Task: estimate the DFT-HSE06 result for the (100) surface of LaPdSn2 [Cmcm] (11.2 Å film).
Answer: vacuum work function 3.8 eV

Task: estimate the DFT-HSE06 result for the (010) face of RuPtO4 [#14] (slab thickness = 6.7 Å).
Answer: vacuum work function 6.5 eV